Computed values

Within DFT (LDA), TiAs (Fm-3m) (-4.5% biaxial strain in the (001) plane) is found to have a D(E) averaged from about 0.2 eV below to about 0.2 eV above E_F of 0.722 states/eV per atom and a Fermi velocity averaged over the Fermi surface of 4.610 10⁵ m/s.
Cu₂AuAg (Pmm2, #25) ((001)-plane biaxial strain: +1%) was studied in DFT (PBEsol) (remark: doubtful), where its D(E) averaged from about 0.2 eV below to about 0.2 eV above E_F equals 0.291 states/eV per atom.
Ti₂HfCN₂ (Imm2, #44) (ε_[100] = -0.5%, uniaxial) was studied in PET-OMAD-S (machine-learned potential), where its E(ε) − E(0) equals 0.329 meV atom⁻¹ and its uniaxial normal stress (compression negative) equals -2.049 GPa.
Within PBE+rVV10L, Li₂PbO₂ (C2/c, #15) is found to have a m_e* of 0.60 m0.
Within DFT (PBE), B1 tantalum monocarbide is found to have a D(E) averaged from about 0.2 eV below to about 0.2 eV above E_F of 0.309 states/eV per atom, a Fermi velocity averaged over the Fermi surface of 9.855 10⁵ m/s, a Hill-averaged shear modulus G_H of 223.6 GPa, a Hill Young's modulus E_H of 546.8 GPa, an elastic constant C11 of 733.1 GPa and an elastic constant C12 of 126.1 GPa. In experiments on TaC (Fm-3m), the shear modulus is 220 GPa (B1, 300 K), the Young's modulus is 560 GPa, the C11 is 595 GPa (B1, single crystal, ultrasonics) and the C12 is 150 GPa (B1, single crystal, neutron data).
stannite Cu₂HgGeS₄ (I-42m, #121) was studied in DFT (LDA), where its calculated band gap E_g equals 0.00 eV. Experimentally, Cu2HgGeS4 (high-temperature orthorhombic, Pmn21) has a band gap of 1.6 eV.
monoclinic silver(I) telluride (+1.5% biaxial strain in (001), no Poisson relaxation) was studied in DFT (LDA), where its D(E) averaged from about 0.4 eV below to about 0.4 eV above E_F equals 0.159 states/eV per atom.
Within DFT (PBEsol), SrHfP2 (R-3m) is found to have a bulk elastic modulus of 84 GPa.